## o-HfO2 in Pca2_1, Nb-for-Hf substitution (Nb_Hf)
G0W0 from r2SCAN + r2SCAN relaxation energies results
remark: less sure for a partly filled d or f shell; an unsure finite-size correction; the carriers may be the host's own; a charge may not be stable; the host's gap may be too narrow; not converged with the cell's size; not checked against measurements
transition level above valence band (-4/-5): 5.75 eV

## 4H-SiC in P63mc, vacancy of C next to a vacancy of C, on the quasi-cubic site of C and the quasi-cubic site of C, net spin 0 μB at charge 0 and 1 μB at charge -1
r2SCAN results
remark: this method missed its lab check
transition level above valence band (0/-1): 1.94 eV
transition level below conduction band (0/-1): 0.67 eV

## zinc-blende GaAs in F-43m, interstitial Pt
HSE06 results
remark: a lower state may be missing; spin-orbit coupling matters here, and is left out; a charge may not be stable; less sure for a partly filled d or f shell; this method missed its lab check
transition level above valence band (+2/+1): 0.01 eV
transition level below conduction band (+2/+1): 1.34 eV
transition level above valence band (+1/0): 0.15 eV
transition level below conduction band (+1/0): 1.21 eV

## beta-Si3N4, interstitial Ti atom (Ti_i), total magnetic moment 1 μB for q = -1 and 0 μB for q = -2
HSE06 results
remark: one charge is never the lowest (negative U)
transition level above valence band (-1/-2): 4.68 eV
transition level below conduction band (-1/-2): 1.09 eV

## isolated Ru atom dissolved interstitially in an amorphous Si-rich SiN:H dielectric (H atomic fraction 13%), averaged over the lowest-energy site in each cell
PBEsol on r2SCAN geometries results
remark: not checked against measurements; the glass is a bond-switching model; a charge between them is left out, as it didn't stay on the guest; inside a band
transition level above valence band (+4/+2): -0.70 eV

## diamond cubic Si in Fd-3m, interstitial Mn, net spin 5 μB at charge +2 and 4 μB at charge +1
r2SCAN results
remark: this method missed its lab check
transition level above valence band (+2/+1): 0.03 eV
transition level below conduction band (+2/+1): 0.75 eV
observed: Si (Fd-3m): defect level above the valence band = 0.25 eV (for Mn, double donor, +/++, interstitial), defect level above the valence band = 0.24 eV (for Mn, interstitial Mn, double donor, +/++ transition)

## vanadium-substituted Mo site in free-standing monolayer 2H-MoS2
r2SCAN+rVV10 results
remark: such values missed their lab check
transition level above valence band (+1/0): -0.26 eV
transition level below conduction band (+1/0): 2.03 eV
transition level relative to the vacuum level (+1/0): -6.42 eV
transition level above valence band (0/-1): 0.61 eV
transition level below conduction band (0/-1): 1.16 eV
transition level relative to the vacuum level (0/-1): -5.55 eV

## Y adatom defect in free-standing monolayer MoSe2 (2H phase)
HSE06 results
remark: the defect holds the carrier little better than the perfect sheet does; the same atoms are lower as another defect; such values missed their lab check
transition level above valence band (0/-1): 2.08 eV
transition level below conduction band (0/-1): -0.10 eV
transition level relative to the vacuum level (0/-1): -3.64 eV

## 2H-AlN, O-Hf pair (O_N–Hf_Al), most stable configuration of each charge state
r2SCAN results
remark: not checked against measurements
transition level above valence band (0/-1): 4.26 eV
pressure coefficient of the transition level's height above the valence band (0/-1): 5 meV/GPa
pressure coefficient of the transition level's depth below the conduction band (0/-1): 37 meV/GPa

## fluorite CaF2, interstitial B atom (B_i)
r2SCAN with HSE06 band edges results
remark: a lower state may be missing; an unsure finite-size correction; the host's gap may be too narrow
transition level above valence band (+3/+1): 5.35 eV
transition level below conduction band (+3/+1): 4.09 eV
transition level above valence band (-1/-3): 8.72 eV
transition level below conduction band (-1/-3): 0.73 eV

## iridium-doped penta-PdS2 monolayer, iridium on the palladium site, free-standing
HSE06 results
remark: such values missed their lab check
transition level above valence band (+1/0): -0.11 eV
transition level below conduction band (+1/0): 2.30 eV
transition level relative to the vacuum level (+1/0): -6.32 eV
transition level above valence band (0/-1): 1.65 eV
transition level below conduction band (0/-1): 0.54 eV
transition level relative to the vacuum level (0/-1): -4.55 eV

## alpha-Al2O3 in R-3c, interstitial Cr atom (Cr_i)
G0W0 from r2SCAN + r2SCAN relaxation energies results
remark: a lower state may be missing; less sure for a partly filled d or f shell; the host's gap may be too narrow; not converged with the cell's size; not checked against measurements
transition level above valence band (+1/0): 7.92 eV

## α-quartz SiO2, Si self-interstitial (Si_i), spin-polarized, total moment 0 μB at charge state +4 and 1 μB at charge state +3, not the lowest-energy structure but a metastable one at charge state +3
DD-r2SCAN results
remark: one charge is never the lowest (negative U); an unsure charge correction
transition level above valence band (+4/+3): 4.75 eV
transition level below conduction band (+4/+3): 5.83 eV

## α-Ga2O3 in R-3c, interstitial As
r2SCAN with HSE06 band edges results
remark: a lower state may be missing; an unsure finite-size correction; the host's gap may be too narrow
transition level above valence band (+3/+1): 3.51 eV
transition level below conduction band (+3/+1): 1.12 eV

## Ga1 In1 O4 Zn1 in P2/m, vacancy-Sn pair (V_O–Sn_Ga), ordered cation arrangement, at the O site with 2 Ga and 2 Zn nearest neighbours, mean distance 1.99 Å, net magnetization 0 μB in charge state +3 and 1 μB in charge state +2, metastable structure in charge state +3
DD-r2SCAN results
remark: one charge is never the lowest (negative U); the pair isn't bound at some charges
transition level above valence band (+3/+2): 1.47 eV
transition level below conduction band (+3/+2): 2.61 eV

## Hf1 O4 Si1 in I4_1/amd, Mo-for-Si substitution (Mo_Si)
HSE06 results
remark: less sure for a partly filled d or f shell; the host's gap may be too narrow
transition level above valence band (-1/-3): 6.45 eV
transition level below conduction band (-1/-3): 0.77 eV